Simulation summary

orthorhombic nickel germanide (Pnma, orthorhombic), +1% biaxial strain in the (001) plane by vdW-DF-C09 => electronic density of states near the Fermi level (within about 0.2 eV) 0.302 states/eV per atom, strain energy per atom 1.752 meV per atom, average in-plane normal stress (+ tensile, − compressive) 2.278 GPa